## WScN₃ in R3c, #161
r²SCAN, with the LDA for the positron results
positron lifetime in the perfect crystal: 143 ps

## Sn₂As₂Se₅ in P3̄m1, #164, (0001)-oriented surface
r²SCAN+rVV10 results
ionization potential: 5.2 eV

## Cu2CdSnS4 in Pmn21
DFT-r2SCAN results
density: 4.76 g/cm³
energy above competing phases: 9 meV/atom
cohesive energy: 3.52 eV/atom
measured: Cu2CdSnS4 (tetragonal, I-42m): density 4.766 g/cm³ (X-ray density)

## ordered Hf₀.₇₅Zr₀.₂₅O₂ in I4̄2m, #121
r²SCAN+rVV10 results
calculated band gap: 5.0 eV